Formula & Space group & Case & Method & Near-Fermi-level density of states (DOS, window half-width ≈ 0.2 eV) [states/eV per atom] \\
\hline
MoW₂ & - & (001) thin film, with a thickness of about 14 Å & DFT (LDA) & 0.788 \\
hcp Ru & P63/mmc & (10-10) surface, 14.0 Å film & DFT (r2SCAN) & 1.180 \\
(010) orthorhombic NbWO₄ surface & Cmmm, no. 65 & 14.1 Å thick film & optB88-vdW & 0.464 \\
HfTiGe2Si2 & F222 & (110) surface, 10.7 Å film & r2SCAN+rVV10 & 0.420 \\